First-principles data

With DFT (r2SCAN), we obtain for VO2F (space group No. 9) a dh of 25.3 pC/N, a largest shear component of the piezoelectric tensor dij of 88.8 pC/N and a largest squared coupling factor of the thickness-shear mode of 40.6 %. With r2SCAN+rVV10, we obtain for Ca3AgHgN3 (space group I4mm) a formation energy of -0.57 eV per atom. Calculations on a (110) slab of LaBaN4 (space group No. 5) with DFT (r2SCAN) yield a surface energy per unit area of 0.78 J m⁻². Calculations on Ga3ScHO5 (space group No. 12) (temperature: 300) with hybrid DFT (HSE06) yield a BTE-calculated κ_latt in the direction of easiest heat flow at 300 K (DFT-HSE06) of 24.85 W/(m·K), a directionally averaged lattice thermal conductivity κL of the isotopically pure crystal at 300 K from the HSE06 phonon BTE of 13.18 W/(m·K), a τ_4ph⁻¹/τ_tot⁻¹ for heat-carrying phonons at T = 300 K (HSE06, Boltzmann equation) of 8.4 %, a phonon MFP at 50% of cumulative κL at 300 K from the HSE06 Boltzmann transport equation of 56.5 nm, a κph(300 K) along a from HSE06 Boltzmann transport calculations of 6.15 W/(m·K) and a BTE-calculated LTC along the b axis at 300 K using HSE06 of 24.85 W/(m·K). With r2SCAN+rVV10, we obtain for TlAsSe2 (space group Cc) a magnetic moment of 0.00 μB/atom. With DFT (PBEsol), we obtain for WMn2Si (space group No. 225) an average volume per atom of 11.8 Å3/atom. With DFT (r2SCAN), we obtain for PdGe2O6 (space group No. 162) (temperature: 300) a r2SCAN Boltzmann-transport lattice thermal conductivity κl along the best-conducting direction at 300 K of 39.59 W/(m·K), a lattice contribution to the thermal conductivity at 300 K (directional average, single isotope per element, r2SCAN + BTE) of 39.73 W/(m·K), a 4-phonon to total scattering rate ratio for heat-carrying modes (phonon BTE, r2SCAN, 300 K) of 1.7 %, a MFP below which phonons contribute 50% of κ_lat at 300 K (r²SCAN, BTE) of 99.5 nm, a phononic thermal conductivity κph parallel to the crystallographic a axis at 300 K from the BTE at the r2SCAN level of 36.82 W/(m·K) and a κph(300 K) parallel to b from the Peierls–Boltzmann equation at the r²SCAN level of 36.82 W/(m·K). With hybrid DFT (HSE06), we obtain for GdCuO3 (space group Pbcm) a theoretical E_gap of 2.45 eV. Calculations on V4Ta2O9 (space group No. 165) with DFT (r2SCAN) yield a formation energy of -2.71 eV per atom. Calculations on a (101) slab of AlCdSiAs3 (space group No. 4) with DFT (r2SCAN) yield a surface energy per unit area of 0.61 J m⁻². Calculations on Sn2Cu2Sr3Se8 (space group No. 43) (temperature: 300) with Boltzmann equation in PET-MAD, on a structure that the potential relaxed and DFT didn't yield a mean relative phonon linewidth at 300 K (BTE, machine-learning potential) of 8.67 %. Calculations on LiCs3Si4As4Te4 (space group No. 160) with DFT (r2SCAN) yield an optical permittivity ε_opt of 3.42, a min. optical phonon freq. (Γ point) of 9 cm⁻¹, a highest Γ-point phonon frequency including LO–TO splitting of 443 cm⁻¹ and a mean wavenumber of the polar vibrational modes of 46 cm⁻¹.